Task: estimate the r²SCAN+rVV10 result for the reaction [C8H17S]* + MoO2Cl2 → Cl* + [C8H17S]MoO2Cl* at a full inhibitor layer of 1-octanethiol (bound by OctSH → C8H17S* + ½ H2; 5.6 per nm²), less one molecule per cell, on pristine (100) surface of TiN (1.78 nm² cell) (remark: not checked against measurements; the reference layer relaxed to a lower form; the top may be a constrained point on the way into the layer; the top of the way in, as none of the reaction's own was located).
Answer: transition-state energy (relative to the separated reactants) -0.06 eV

Q: What does transition-state theory on rev-vdW-DF2//r²SCAN+rVV10 give for the reaction [C3H5O]* + HfCl4 → Cl* + [C3H5O]HfCl3 at a full inhibitor layer of acetone (bound by acetone → C3H5O* + ½ H2; 4.7 per nm²) on bare W(110) (1.48 nm² cell, gas at 10 Pa) (remark: not checked against measurements; from a constrained structure, not a true saddle; the top may be a constrained point on the way into the layer; with estimated vibrations)?
A: The log10 of the net rate per site in s⁻¹, ignoring competing reactions (150 °C) is 1.1, the log10 of the net rate per site in s⁻¹, ignoring competing reactions (250 °C) is 0.7 and the log10 of the net rate per site in s⁻¹, ignoring competing reactions (350 °C) is 0.4.

Q: What does HSE06-D3(BJ)//r²SCAN+rVV10 give for the reaction Hf(NEtMe)4 → Hf(NEtMe)3* + NEtMe* (Hf(NEtMe)4 = tetrakis(ethylmethylamido)hafnium) on amorphous HfO2 surface bearing 6.7 OH groups per nm² (1.19 nm² cell) (remark: r2SCAN+rVV10 missed its lab check on barriers; one patch of a glass that a learned potential made)?
A: The transition-state energy (relative to the separated reactants) is -0.96 eV.

Q: What does r²SCAN+rVV10 give for the reaction SiMe2Cl2 → C2H5Cl2Si* + H* (by C-H scission; SiMe2Cl2 = dichlorodimethylsilane) on pristine Cu(111) (0.88 nm² cell)?
A: The Bader charge of the reacting C atom at the transition state is -1.02 e and the Bader charge of the reacting H atom at the transition state is -0.08 e.

Task: estimate the transition-state theory on HSE06-D3(BJ)//r²SCAN+rVV10 result for the reaction Mo(CO)2(NO)* + H2 → MoH(CO)2(NO)* + H* (with that H on an atom that held the fragment) on Cu2O(100) with 5.6 bridging OH per nm² (a model of copper's native oxide), carrying the product of O-H* + Mo(MeCp)(CO)2(NO) → O-Mo(CO)2(NO)* + MeCpH (1.43 nm² cell, gas at 10 Pa) (remark: not checked against measurements).
Answer: Arrhenius activation energy of the reaction from the adsorbed state (250 °C) 0.87 eV, log10 of the rate constant of the reaction from the adsorbed state in s⁻¹ (250 °C) 4.3, log10 of the reverse rate constant in s⁻¹ (250 °C) 3.7 and log10 of the forward rate per site in s⁻¹, ignoring the reverse reaction (250 °C) -4.9

Task: estimate the transition-state theory on r²SCAN+rVV10 result for the reaction O-H* + CoCp(CO)2 → O-Co(CO)2* + CpH (CoCp(CO)2 = dicarbonyl(cyclopentadienyl)cobalt) at a full inhibitor layer of (dimethylamino)trimethylsilane (bound by SiMe3(NMe2) + H* → SiC3H9* + C2H7N; 2.8 per nm²), less one molecule per cell, on amorphous SiO2 with 4.1 OH per nm² (1.45 nm² cell, gas at 10 Pa) (remark: not checked against measurements; one patch of a glass that a learned potential made; the slab has a lower form; with estimated vibrations).
Answer: log10 of the net rate per site in s⁻¹, ignoring competing reactions (150 °C) -19.4, log10 of the net rate per site in s⁻¹, ignoring competing reactions (250 °C) -15.8 and log10 of the net rate per site in s⁻¹, ignoring competing reactions (350 °C) -13.3

Task: estimate the r²SCAN+rVV10 result for tricarbonyl(trimethylenemethane)ruthenium adsorbed on a full inhibitor layer of octylphosphonic acid (bound by OctPO3H2 → PC8H18O3* + ½ H2; 5.7 per nm²) on pristine Ru(0001) (1.57 nm² cell).
Answer: shortest distance from the molecule's C to an inhibitor's H 2.72 Å, height of the precursor's Ru above the undisturbed layer's top heavy atom 2.9 Å and net Bader charge of the adsorbed molecule -0.01 e

Task: estimate the optB88-vdW//r²SCAN+rVV10 result for the reaction Hf(MeCp)2Me2 → Hf(MeCp)2Me* + Me* (Hf(MeCp)2Me2 = dimethylbis(methylcyclopentadienyl)hafnium) on clean C54-TiSi2(001) (1.57 nm² cell) (remark: r2SCAN+rVV10 missed its lab check on barriers; its electronic state is in doubt; the saddle may be that of another motion; the slab has a lower form).
Answer: transition-state energy (relative to the separated reactants) -1.18 eV

Q: What does r²SCAN+rVV10 give for the reaction O-H* + MoO2Cl2 → O-MoO2Cl* + HCl at a full inhibitor layer of trimethoxy(phenyl)silane (bound by SiPh(OMe)3 + H* → SiC8H11O2* + CH4O; 1.8 per nm²) on amorphous Al2O3 surface bearing 7.2 OH groups per nm² (1.11 nm² cell) (remark: one patch of a glass that a learned potential made; the slab has a lower form)?
A: The Bader charge of the reacting O atom at the transition state is -1.49 e, the Bader charge of the reacting H atom at the transition state is 0.38 e, the Bader charge of the reacting Mo atom at the transition state is 2.65 e and the Bader charge of the reacting Cl atom at the transition state is -0.39 e.

Task: estimate the HSE06-D3(BJ)//r²SCAN+rVV10 result for the reaction [C4H9O3P]H* + HfCl4 → [C4H9O3P]HfCl3* + HCl at a full inhibitor layer of butylphosphonic acid (bound by BuPO3H2 + OH* → PC4H10O3* + H2O; 1.4 per nm²), less one molecule per cell, on OH-terminated a-WO3 (4.1 OH/nm²) as a model for tungsten native oxide (1.46 nm² cell) (remark: not checked against measurements; one patch of a glass that a learned potential made).
Answer: transition-state energy (relative to the separated reactants) -0.89 eV, activation barrier (from the adsorbed state) 0.38 eV, reaction energy (from the separated reactants to the adsorbed products) -1.06 eV and reaction energy (from the separated reactants to the separated products) -0.71 eV

Q: What does transition-state theory on rev-vdW-DF2//r²SCAN+rVV10 give for the reaction O-H* + Hf(NMe2)4 → O-Hf(NMe2)3* + HNMe2 (Hf(NMe2)4 = tetrakis(dimethylamido)hafnium) at a full inhibitor layer of bis(dimethylamino)dimethylsilane (bound by SiMe2(NMe2)2 + H* → SiC4H12N* + C2H7N; 2.0 per nm²), less one molecule per cell, on amorphous MoO3 with 4.1 OH/nm² (model of the native oxide on Mo) (1.46 nm² cell, gas at 10 Pa) (remark: not checked against measurements; its electronic state is in doubt; one patch of a glass that a learned potential made; with estimated vibrations)?
A: The Arrhenius activation energy of desorption of the gaseous product (250 °C) is 0.84 eV and the log10 of the rate constant of desorption of the gaseous product in s⁻¹ (250 °C) is 10.7.

Task: estimate the rev-vdW-DF2//r²SCAN+rVV10 result for tricarbonyl(2,3-dimethylbutadiene)ruthenium adsorbed on 4H-SiC(0001), with one H on each top Si atom (0.98 nm² cell) (remark: not checked against measurements; on the hexagonally stacked one of this polytype's two terraces).
Answer: molecular adsorption energy (negative if bound) -0.42 eV